{"compound": "AlTaO4", "space_group": "Pbcn", "expt.": "density 7.47 g/cm³ (alumotantite)", "method": "r2SCAN meta-GGA", "mass density [g cm⁻³]": 7.52, "decomposition energy (negative if stable) [meV per atom]": -27, "atomisation energy per atom [eV per atom]": 7.03}
{"compound": "CrNi8", "space_group": "I4/mmm", "method": "r²SCAN+rVV10", "mass density [g cm⁻³]": 9.08, "decomposition energy (negative if stable) [meV per atom]": 30, "atomisation energy per atom [eV per atom]": 4.74, "N(EF) [per eV per atom]": 1.04}